First-principles data

formula  symmetry  case  functional  strain-induced change in total energy [meV/atom]  average in-plane normal stress (+ tensile, − compressive) [GPa]
Mo2S3Se  P-3m1, no. 164  +1% (0001) biaxial strain  MACE-MPA-0+D3(BJ) (machine-learned potential)  3.669  3.106